DFT results

## wurtzite AlN in P63mc, B on Al's site next to Si on Al's site, charge -1, C1 symmetry, atom: the defect's B, with 3 N and 2 Al as neighbours
r²SCAN results
highest local vibrational mode (LVM) frequency with only this atom allowed to move: 693 1/cm
second-highest vibrational wavenumber from the single-atom partial Hessian (all other atoms frozen): 612 1/cm
single-atom vibrational frequency in the softest direction with all other atoms frozen: 581 1/cm

## 3C-SiC, O–O complex (O_{C}–O_{C}), 3C polytype, charge +2, Cs symmetry, atom: the defect's O with the shorter distance to its nearest Si, with 3 Si as neighbours
r²SCAN results
highest local vibrational mode (LVM) frequency with only this atom allowed to move: 556 1/cm
second-highest vibrational wavenumber from the single-atom partial Hessian (all other atoms frozen): 545 1/cm
single-atom vibrational frequency in the softest direction with all other atoms frozen: 320 1/cm

## 2H-WS2 in P6_3/mmc, N–N complex (N_{S}–N_{S}), 2H polytype, at the measured lattice, charge 0, Cs symmetry, atom: the other of the defect's two N, with 3 W as neighbours
r²SCAN results
highest local vibrational mode (LVM) frequency with only this atom allowed to move: 599 1/cm
second-highest vibrational wavenumber from the single-atom partial Hessian (all other atoms frozen): 585 1/cm
single-atom vibrational frequency in the softest direction with all other atoms frozen: 566 1/cm

## zinc-blende GaAs in F-43m, Cu on Ga's site next to interstitial Li, charge -1, C3v symmetry, atom: the defect's Li, with 1 Cu, 3 Ga and 6 As as neighbours
r²SCAN results
highest local vibrational mode (LVM) frequency with only this atom allowed to move: 359 1/cm
second-highest vibrational wavenumber from the single-atom partial Hessian (all other atoms frozen): 315 1/cm
single-atom vibrational frequency in the softest direction with all other atoms frozen: 315 1/cm

## C in Fd-3m, C–Sn complex (C_{i}–Sn_{C}), charge +1, Cs symmetry, atom: the defect's C, with 3 C as neighbours
r²SCAN results
remark: the defect has a further local mode, which wasn't calculated
highest local vibrational mode (LVM) frequency with only this atom allowed to move: 1596 1/cm
second-highest vibrational wavenumber from the single-atom partial Hessian (all other atoms frozen): 1331 1/cm
single-atom vibrational frequency in the softest direction with all other atoms frozen: 503 1/cm

## HfZrO4 in Pc, Al on Zr's site next to N on O's site, polar orthorhombic phase, Hf and Zr in alternate (001) planes, charge +3, at a 3-fold site of O, C1 symmetry, atom: the defect's N, with 2 O and 1 Al as neighbours
r²SCAN results
highest local vibrational mode (LVM) frequency with only this atom allowed to move: 937 1/cm
second-highest vibrational wavenumber from the single-atom partial Hessian (all other atoms frozen): 749 1/cm
single-atom vibrational frequency in the softest direction with all other atoms frozen: 416 1/cm

## cubic Y2O3 in Ia-3, Si on Y's site next to Zr on Y's site, charge -2, C1 symmetry, atom: the defect's Si, with 2 O as neighbours
r²SCAN results
highest local vibrational mode (LVM) frequency with only this atom allowed to move: 420 1/cm
second-highest vibrational wavenumber from the single-atom partial Hessian (all other atoms frozen): 370 1/cm
single-atom vibrational frequency in the softest direction with all other atoms frozen: 221 1/cm

## h-BN in P6_3/mmc, O–O complex (O_{N}–O_{N}), at the measured lattice, charge 0, C1 symmetry, atom: the defect's O with the shorter distance to its nearest B, with 2 B as neighbours
r²SCAN results
highest local vibrational mode (LVM) frequency with only this atom allowed to move: 889 1/cm
second-highest vibrational wavenumber from the single-atom partial Hessian (all other atoms frozen): 644 1/cm
single-atom vibrational frequency in the softest direction with all other atoms frozen: 420 1/cm

## zinc-blende InP, P–Be complex (P_{In}–Be_{In}), charge 0, Cs symmetry, atom: the defect's Be, with 4 P as neighbours
r²SCAN results
remark: further local modes may be missing
highest local vibrational mode (LVM) frequency with only this atom allowed to move: 443 1/cm
second-highest vibrational wavenumber from the single-atom partial Hessian (all other atoms frozen): 421 1/cm
single-atom vibrational frequency in the softest direction with all other atoms frozen: 364 1/cm

## zinc-blende ZnS in F-43m, H–Cl complex (H_{i}–Cl_{S}), charge 0, C2v symmetry, atom: the defect's H, with 2 Zn as neighbours
r²SCAN results
highest local vibrational mode (LVM) frequency with only this atom allowed to move: 1633 1/cm
second-highest vibrational wavenumber from the single-atom partial Hessian (all other atoms frozen): 869 1/cm
single-atom vibrational frequency in the softest direction with all other atoms frozen: 691 1/cm

## diamond-cubic Ge in Fd-3m, C on Ge's site next to N on Ge's site, at the measured lattice, charge 0, C3v symmetry, atom: the defect's N, with 3 Ge as neighbours
r²SCAN results
remark: the cell may be too small
highest local vibrational mode (LVM) frequency with only this atom allowed to move: 538 1/cm
second-highest vibrational wavenumber from the single-atom partial Hessian (all other atoms frozen): 537 1/cm
single-atom vibrational frequency in the softest direction with all other atoms frozen: 246 1/cm

## wurtzite ZnO in P6_3mc, Al–Ag complex (Al_{Zn}–Ag_{Zn}), charge 0, C1 symmetry, atom: the defect's Al, with 4 O as neighbours
r²SCAN results
highest local vibrational mode (LVM) frequency with only this atom allowed to move: 544 1/cm
second-highest vibrational wavenumber from the single-atom partial Hessian (all other atoms frozen): 494 1/cm
single-atom vibrational frequency in the softest direction with all other atoms frozen: 487 1/cm

## Cu2O in Pn-3m, N on O's site next to a vacancy of O, charge 0, Cs but nearly C2v symmetry, atom: the defect's N, with 4 Cu as neighbours
r²SCAN results
remark: a nearby empty level may soften the modes too much
highest local vibrational mode (LVM) frequency with only this atom allowed to move: 657 1/cm
second-highest vibrational wavenumber from the single-atom partial Hessian (all other atoms frozen): 638 1/cm
single-atom vibrational frequency in the softest direction with all other atoms frozen: 624 1/cm

## zinc-blende AlAs in F-43m, Si–Be complex (Si_{Al}–Be_{Al}), charge 0, Cs symmetry, atom: the defect's Be, with 4 As as neighbours
r²SCAN results
highest local vibrational mode (LVM) frequency with only this atom allowed to move: 455 1/cm
second-highest vibrational wavenumber from the single-atom partial Hessian (all other atoms frozen): 442 1/cm
single-atom vibrational frequency in the softest direction with all other atoms frozen: 403 1/cm

## monoclinic ZrO2 in P21/c, Cl on O's site next to Sr on Zr's site, charge +4, at a 3-fold site of O, C1 symmetry, atom: the defect's Cl, with 2 O, 3 Zr and 1 Sr as neighbours
r²SCAN results
highest local vibrational mode (LVM) frequency with only this atom allowed to move: 482 1/cm
second-highest vibrational wavenumber from the single-atom partial Hessian (all other atoms frozen): 398 1/cm
single-atom vibrational frequency in the softest direction with all other atoms frozen: 369 1/cm

## quartz-type GeO2, H–Al complex (H_{i}–Al_{Ge}), charge 0, C1 symmetry, atom: the defect's H, with 1 O as neighbours
r²SCAN results
highest local vibrational mode (LVM) frequency with only this atom allowed to move: 3338 1/cm
second-highest vibrational wavenumber from the single-atom partial Hessian (all other atoms frozen): 1146 1/cm
single-atom vibrational frequency in the softest direction with all other atoms frozen: 585 1/cm

## sphalerite ZnSe, H–Cl complex (H_{i}–Cl_{Se}), charge 0, C2v symmetry, atom: the defect's Cl, with 4 Zn and 1 H as neighbours
r²SCAN results
highest local vibrational mode (LVM) frequency with only this atom allowed to move: 226 1/cm
second-highest vibrational wavenumber from the single-atom partial Hessian (all other atoms frozen): 196 1/cm
single-atom vibrational frequency in the softest direction with all other atoms frozen: 93 1/cm

## α-Al2O3 in R-3c, C on Al's site next to C on O's site, charge 0, C1 symmetry, atom: one of the defect's two C, with 1 C, 3 Al and 2 O as neighbours
r²SCAN results
highest local vibrational mode (LVM) frequency with only this atom allowed to move: 1091 1/cm
second-highest vibrational wavenumber from the single-atom partial Hessian (all other atoms frozen): 644 1/cm
single-atom vibrational frequency in the softest direction with all other atoms frozen: 481 1/cm

## wurtzite BeO in P6_3mc, H–H complex (H_{i}–H_{i}), charge 0, C3v symmetry, atom: one of the defect's two H, with 1 H and 3 Be as neighbours
r²SCAN results
highest local vibrational mode (LVM) frequency with only this atom allowed to move: 3474 1/cm
second-highest vibrational wavenumber from the single-atom partial Hessian (all other atoms frozen): 1385 1/cm
single-atom vibrational frequency in the softest direction with all other atoms frozen: 1382 1/cm

## ferroelectric orthorhombic HfO2, H–vacancy complex (H_{i}–V_{Hf}), charge -1, C1 symmetry, atom: the defect's O, with 1 O and 3 Hf as neighbours
r²SCAN results
highest local vibrational mode (LVM) frequency with only this atom allowed to move: 646 1/cm
second-highest vibrational wavenumber from the single-atom partial Hessian (all other atoms frozen): 515 1/cm
single-atom vibrational frequency in the softest direction with all other atoms frozen: 292 1/cm

## zinc-blende CdTe, P–Cl complex (P_{Te}–Cl_{Te}), charge 0, Cs symmetry, atom: the defect's Cl, with 3 Cd as neighbours
r²SCAN results
highest local vibrational mode (LVM) frequency with only this atom allowed to move: 127 1/cm
second-highest vibrational wavenumber from the single-atom partial Hessian (all other atoms frozen): 122 1/cm
single-atom vibrational frequency in the softest direction with all other atoms frozen: 89 1/cm

## molybdenite (MoS2) in P6_3/mmc, Re–C complex (Re_{Mo}–C_{S}), 2H polytype, at the measured lattice, charge +1, Cs symmetry, atom: the defect's C, with 1 Re and 2 Mo as neighbours
r²SCAN results
highest local vibrational mode (LVM) frequency with only this atom allowed to move: 617 1/cm
second-highest vibrational wavenumber from the single-atom partial Hessian (all other atoms frozen): 610 1/cm
single-atom vibrational frequency in the softest direction with all other atoms frozen: 570 1/cm

## HfSiO4 in I41/amd, F on O's site next to P on Si's site, charge -4, C1 symmetry, atom: the defect's F, with 2 Hf and 4 O as neighbours
r²SCAN results
highest local vibrational mode (LVM) frequency with only this atom allowed to move: 442 1/cm
second-highest vibrational wavenumber from the single-atom partial Hessian (all other atoms frozen): 386 1/cm
single-atom vibrational frequency in the softest direction with all other atoms frozen: 278 1/cm

## wurtzite GaN, F–Ca complex (F_{i}–Ca_{Ga}), charge -2, Cs symmetry, atom: the defect's F, with 2 Ga, 1 Ca and 4 N as neighbours
r²SCAN results
remark: further local modes may be missing
highest local vibrational mode (LVM) frequency with only this atom allowed to move: 504 1/cm
second-highest vibrational wavenumber from the single-atom partial Hessian (all other atoms frozen): 442 1/cm
single-atom vibrational frequency in the softest direction with all other atoms frozen: 389 1/cm

## 2H-WSe2 in P6_3/mmc, P–N complex (P_{Se}–N_{Se}), 2H polytype, at the measured lattice, charge 0, C1 symmetry, atom: the defect's N, with 3 W as neighbours
r²SCAN results
highest local vibrational mode (LVM) frequency with only this atom allowed to move: 599 1/cm
second-highest vibrational wavenumber from the single-atom partial Hessian (all other atoms frozen): 582 1/cm
single-atom vibrational frequency in the softest direction with all other atoms frozen: 557 1/cm